DFT results

When Mo interstitial at the 90° Shockley partial dislocation in silicon (No. 227) (Burgers vector 1/6⟨112⟩, line along ⟨110⟩, glide plane (111), core structure: glide set, with the double-period reconstruction, one defect per 15.4 Å of line) is calculated with r2SCAN meta-GGA, the distance from Mo to its nearest atom (at the core, charge 0) is 2.45 Å, the Löwdin charge of Mo (at the core, charge 0) is 0.18 e, the distance of its best site from the core's centre (charge 0) is 1.8 Å and the excess Voronoi volume of its best site in the clean core (charge 0) is 3.1 %.